Computed values

Formula  Functional  Remark  Result
AuHf/a-Al2O3 interface  r²SCAN with HSE06 band edges  a learned potential made the glass; doubtful  φ_Bp 4.57 eV
Au3Zn/a-SiO2 interface  r²SCAN with HSE06 band edges  a learned potential made the glass; doubtful  φ_Bp 4.81 eV
Sc3W/a-ZrO2 interface  r²SCAN with HSE06 band edges  a learned potential made the glass; doubtful  φ_Bp 4.31 eV
AgPb/a-Al2O3 interface  r²SCAN with HSE06 band edges  a learned potential made the glass; doubtful  φ_Bp 4.33 eV
Fm-3m YP(100) on P4/nmm Bi2OS2(001)  r²SCAN+rVV10 with HSE06 band edges  this method failed a lab check: a barrier's change between two metals on one substrate  φ_Bp 1.05 eV
MoNi/a-SiO2 interface  r²SCAN with HSE06 band edges  a learned potential made the glass; doubtful  φ_Bp 5.00 eV
a-Sr0.6P0.4O1.6 on a 4H-SiC substrate  r²SCAN with hybrid band edges  a learned potential made the glass  hole barrier height 1.75 eV
Al3Sr on amorphous ZrO2  r²SCAN with HSE06 band edges  a learned potential made the glass; doubtful  φ_Bp 4.31 eV
Ba3Hf/a-Al2O3 interface  r²SCAN with HSE06 band edges  a learned potential made the glass; doubtful  φ_Bp 5.08 eV
RuZr/a-SiO2 interface  r²SCAN with HSE06 band edges  a learned potential made the glass; doubtful  φ_Bp 5.50 eV
Pm-3m LiTl(110) on Fm-3m PbS(110)  r²SCAN+rVV10 with HSE06 band edges  this method failed a lab check: a barrier's change between two metals on one substrate  φ_Bp 0.832 eV
FeIr/a-Al2O3 interface  r²SCAN with HSE06 band edges  a learned potential made the glass; doubtful  φ_Bp 3.57 eV
Ru3Rh/a-ZrO2 interface  r²SCAN with HSE06 band edges  a learned potential made the glass; doubtful  φ_Bp 3.43 eV
monolayer Bi2Te3/ZrSiTe  r²SCAN+rVV10 with HSE06 band edges  this method failed a lab check: a barrier's change between two contacts, against spectra  φ_Bp 0.750 eV
a-Ca0.9B0.1O1.05 on a GaN substrate  r²SCAN with hybrid band edges  a learned potential made the glass  hole barrier height 0.541 eV
a-Al0.8Tb0.2O0.91N0.39 on a 4H-SiC substrate  r²SCAN with hybrid band edges  a learned potential made the glass; 4f levels left out  hole barrier height 1.08 eV
AgAl/a-Al2O3 interface  r²SCAN with HSE06 band edges  a learned potential made the glass; doubtful  φ_Bp 4.63 eV
Sr3Au/a-HfO2 interface  r²SCAN with HSE06 band edges  a learned potential made the glass; doubtful  φ_Bp 4.61 eV
Cu3Mg/a-ZrO2 interface  r²SCAN with HSE06 band edges  a learned potential made the glass; doubtful  φ_Bp 4.32 eV
Sr3Mn on amorphous HfO2  r²SCAN with HSE06 band edges  a learned potential made the glass; doubtful  φ_Bp 4.60 eV
Cr3Rh on amorphous ZrO2  r²SCAN with HSE06 band edges  a learned potential made the glass; doubtful  φ_Bp 3.69 eV
a-AlHoO3 on a GaN substrate  r²SCAN with hybrid band edges  a learned potential made the glass; 4f levels left out  hole barrier height 1.36 eV
Sc3Ti/a-Al2O3 interface  r²SCAN with HSE06 band edges  a learned potential made the glass; doubtful  φ_Bp 4.93 eV
IrTa/a-HfSiO4 interface  r²SCAN with HSE06 band edges  a learned potential made the glass; doubtful  φ_Bp 4.65 eV
a-Sr0.7Si0.3O1.3 on a GaN substrate  r²SCAN with hybrid band edges  a learned potential made the glass  hole barrier height 0.637 eV
HfNb/a-SiO2 interface  r²SCAN with HSE06 band edges  a learned potential made the glass; doubtful  φ_Bp 5.49 eV
Sr3Pd/a-Al2O3 interface  r²SCAN with HSE06 band edges  a learned potential made the glass; doubtful  φ_Bp 5.16 eV
AuZr on amorphous ZrO2  r²SCAN with HSE06 band edges  a learned potential made the glass; doubtful  φ_Bp 4.19 eV
Nb3Ru/a-Al2O3 interface  r²SCAN with HSE06 band edges  a learned potential made the glass; doubtful  φ_Bp 4.60 eV
a-Ho0.6Al0.4O1.5 on a GaN substrate  r²SCAN with hybrid band edges  a learned potential made the glass; 4f levels left out  hole barrier height 1.17 eV
Ti3Nb/a-Al2O3 interface  r²SCAN with HSE06 band edges  a learned potential made the glass; doubtful  φ_Bp 4.62 eV
a-Al0.9Sc0.1O0.91N0.39 on a 4H-SiC substrate  r²SCAN with hybrid band edges  a learned potential made the glass  hole barrier height 1.60 eV